Computed values

Crystal; Space group; System; Functional; Result
orthorhombic SrHfO3 (strontium hafnate); Cmcm, No. 63; uniaxial [100] strain of -2%; PET-OMAD-S (machine-learned potential); "strain-induced change in total energy 2.042 meV atom⁻¹; axial stress under uniaxial loading (tensile positive) -1.611 GPa"
antiperovskite Ba3SnO; Pm-3m; -1.5% biaxial strain in the (001) plane; PBEsol; "strain-induced change in total energy 3.988 meV atom⁻¹; average in-plane stress (tensile positive) -1.416 GPa"
rhombohedral CsCrTe2; R3m, No. 160; (0001) biaxial strain, ε = +1%; MACE-MPA-0 (machine-learned potential); "strain-induced change in total energy 1.350 meV atom⁻¹; average in-plane stress (tensile positive) 0.629 GPa"
tetragonal Fe14CoNi; I4/mmm, No. 139; (001) biaxial strain, ε = +2%; MEAM (force field); "strain-induced change in total energy 6.051 meV atom⁻¹; average in-plane stress (tensile positive) 4.125 GPa"